Calculated properties

FeNiSi (#62) by DFT (r2SCAN) → modulus of rigidity (G) 85 GPa, elastic modulus 220 GPa
Zn₁₀W₃O₁₆ (#143), spin-unpolarized by DFT (r2SCAN) → formation energy per atom -1.59 eV atom⁻¹
antiperovskite Lu₃AlC by DFT (r2SCAN) → calculated electronic band gap 0.00 eV
ZnInHfN₃ (#36) by DFT (r2SCAN) → calculated density 8.42 g cm⁻³, E_hull (compound itself excluded from the hull) 90 meV per atom, E_coh 4.83 eV atom⁻¹
TiTaN₃ (#148) by the learned potential PET-MAD, at its own relaxed structure and not DFT's → MLIP-relaxed volume 10.94 Å³ per atom, MLIP formation energy (MLIP-relaxed structures) -1.405 eV atom⁻¹, formation energy with respect to competing phases, with relaxations and energies from the same ML interatomic potential 72 meV per atom
BaAg2O2 (I41/amd) by AFQMC on cohesion (with the RPA's size correction) → AFQMC cohesive energy 3.89 eV atom⁻¹, proportion of the cohesion energy arising from correlation effects 54 %
BaGa₂MoS₆ (#193) by DFT (r2SCAN) → calculated density 3.78 g cm⁻³, E_hull (compound itself excluded from the hull) 270 meV per atom, E_coh 4.11 eV atom⁻¹, density of states at the Fermi energy 0.12 per eV per atom
Mn₄BeAlB₄ (#119) by DFT (r2SCAN) → cell volume per atom 8.8 Å³ per atom